GGA-PBEsol gives rhombohedral KO₃Br (space group R3m, rhombohedral) a lowest optical-branch frequency at the BZ center (negative for an imaginary mode) of 99.35 cm-1, a relative permittivity εr (electronic contribution, averaged over directions) of 3.055, a mean long-wavelength refractive index of 1.748 and a birefringence n∥ − n⊥ relative to the optic axis of -0.145. Experimentally, it has a refractive index of 1.678 (trigonal, at 589 nm, in the basal plane).
DFT-LDA predicts that InGa2AlSb4 (space group R3m) (remark: doubtful) has an elastic stiffness c44 of 26.39 GPa, a Poisson's ratio (Voigt–Reuss–Hill average) of 0.266, an empirically estimated Vickers hardness of 4.317 GPa, an isotropic aggregate VP of 4.066 km s⁻¹, a transverse sound velocity vt of the polycrystalline aggregate of 2.296 km s⁻¹ and a θD from the mean sound velocity of 246.3 K.